First-principles data

Within r2SCAN on r2SCAN+rVV10 geometries, an unsupported (010) nanosheet comprising 7 cationic layers of m-HfO2 (P21/c) (bare) (remark: not checked against measurements) is found to have a surface energy γ (mean of both faces) of 1.59 J m-2, a relative energy with the bulk monoclinic (P21/c) phase set to zero of 374.4 meV per cation and an absolute difference in E_vac between the top and bottom surfaces of 0.00 eV.

Within PBEsol on r2SCAN+rVV10 geometries, an unsupported 5-cation-layer ZrO2 (111) slab cleaved from the cubic Fm-3m phase (at -3% biaxial strain, bare, held to its symmetry) (remark: not checked against measurements; keeps its phase only while its symmetry is held) is found to have a surface energy γ (mean of both faces, relative to the equally strained crystal) of 0.75 J m-2, an energy relative to the unstrained bulk monoclinic (P21/c) phase of 387.3 meV per cation and an absolute difference in E_vac between the top and bottom surfaces of 0.00 eV.

an unsupported (-101) nanosheet comprising 8 cationic layers of m-Hf0.5Zr0.5O2 (P21/c) (Hf and Zr in alternate planes, at +3% biaxial strain, bare) was studied in r2SCAN on r2SCAN+rVV10 geometries (remark: not checked against measurements), where its surface energy γ (mean of both faces, relative to the equally strained crystal) equals 1.37 J m-2, its energy relative to the unstrained bulk monoclinic (P21/c) phase equals 463.4 meV per cation, its parent-crystal energy at the film's strain, referenced to the bulk monoclinic P21/c phase at zero strain equals 65.9 meV per cation and its absolute difference in E_vac between the top and bottom surfaces equals 0.00 eV.